First-principles data

1. hexagonal UPtGa (P-62m): LDA calculated band gap 0.00 eV; vs experimental value: band gap = 0 eV (ZrNiAl type, a metal, no gap)
2. Ir8Cu2Al5Ga (Amm2): PET-OMAD-S (machine-learned potential) shear modulus (Hill average) 102.7 GPa, Young's modulus (Hill average) 267.8 GPa, highest zone-centre vibration of the computed cell 376.6 cm⁻¹, energy of mixing from Ir4CuGa3 and Ir4CuAl3 in the I4/mmm structure 1.727 meV/atom, Poisson's ratio (Hill average) 0.304, longitudinal speed of sound in a polycrystal 4.983 km/s
3. orthorhombic Sc₈AsP₅S₂ (Immm): PBEsol volume 18.0 Å³/atom
4. rhombohedral Co₄NiCu₃ (R-3m), Mn_Co (next to 6 Co and 6 Cu), 1/16 substitution: r2SCAN density of states within about 0.4 eV of the Fermi level 0.795 states/eV per atom, spin polarisation near the Fermi level -66.47 %, largest spin moment on one atom 3.511 μB
5. hexagonal MnCoGe(10-10) surface (P6₃/mmc), 13.9 Å thick: HSE06 net magnetic moment 1.55 μB/atom
6. monoclinic Cs₂CaCd₂S₄(010) surface (C2/m), 6.3 Å thick: r2SCAN (remark: doubtful: the cell's symmetry or starting geometry may have kept it from a lower structure) electron affinity 2.33 eV
7. MgCd4Se2Te3 (Cm): r2SCAN hole mass (harmonic mean over directions) 0.293 m_e
8. monoclinic Rb₂CaZn₂S₄ (C2/m): r2SCAN volume 25.1 Å³/atom